We ran HSE06 on a (10-10)-oriented surface of GdNiAl in P-62m (film 5.9 angstroms in thickness) and found that its vacuum work function is 2.79 eV. We ran PBEsol on Mg6Ir2Ag in P-3m1 (remark: without LO-TO splitting) and found that its highest-frequency Γ mode without LO–TO splitting is 333 cm^-1. We ran PET-MAD-S 1.6 (machine-learned potential) on FrScSe2 in P63/mmc and found that its C44 is 17.96 GPa, its Voigt-Reuss-Hill Poisson ratio ν_VRH is 0.260, its longitudinal wave velocity of the polycrystalline aggregate is 3.460 km/s, its aggregate shear-wave velocity V_S is 1.970 km/s and its Θ_D (elastic) is 208.9 K. We ran MACE-MPA-0 (machine-learned potential) on La2ScTe2S2 in I4/mmm and found that its E_f is -1.79 eV/atom. When a (100) thin film of La2IrGe (thickness t ≈ 11 Å (ordered-cell indices), Sc substitution at the outermost La sites) is calculated with HSE06, the calculated E_g is 0.00 eV. When the (11-20) surface of Pt3Ni in R-3m (4.1 Å film) is calculated with HSE06, the vacuum work function is 4.68 eV. When a substitutional C impurity at the Se site in lead diselenide in I4/mcm (C doping level: 6.25%) is calculated with r²SCAN, the total magnetic moment per cell is 1.926 Bohr magnetons and the largest single-site spin moment (m_max) is 0.534 Bohr magnetons. We ran HSE06 on a neutral Si antisite on the Ge site (site 3 of 3) in ordered Ge0.75Si0.25 in Pmc21 (Ge-rich limit, 32-atom supercell) (remark: doubtful: it includes the strain energy of another functional's geometry) and found that its ΔE_f is -0.10 eV.